Calculated properties

Calculations on HfTiZnIn [P4mm] (+1.2% biaxial strain in the (001) plane) with DFT-PBEsol yield a mean density of states in a window of roughly ±0.2 eV centred on EF of 1.000 states/eV per atom, a ⟨vF⟩ of 2.425 10⁵ m/s, a strain energy per atom of 2.462 meV per atom and an average in-plane normal stress (+ tensile, − compressive) of 1.440 GPa.
With DFT-r2SCAN, we obtain for CdGaSSb [No. 160] a cell volume per atom of 27 Å^3/atom.
With BLYP, we obtain for PtRhSnZn [No. 47] a calculated E_gap of 0.0 eV.
With DFT-r2SCAN, we obtain for AlIrMgZr [No. 216] (at the lattice parameters of MgZrIrIn) (remark: without LO-TO splitting) a top zone-centre optical mode of 303 cm^-1.
With r²SCAN+D4, we obtain for CdMgS3Zn [No. 44] an average high-frequency dielectric constant of 4.823 and a n_avg (long-wavelength limit, mean over directions) of 2.196.
Calculations on Ge2Rh2Sr [No. 139] with DFT-PBEsol yield a bulk resistivity at room temperature of 15 uOhm cm.
With DFT-PBEsol, we obtain for MoNbV4 [No. 216] a lowest Γ-point phonon frequency excluding acoustic modes (imaginary reported as negative) of 192.2 cm^-1, a λ of 0.182 and a mean free path of electrons at 300 K of 11.28 nm.
Calculations on CuHLi [No. 123] (at the lattice parameters of LiPdH) with optB88-vdW yield an ab-plane ρ × λ of 8.849 10⁻¹⁶ Ω m² and a c-axis resistivity–mean free path product of 11.43 10⁻¹⁶ Ω m².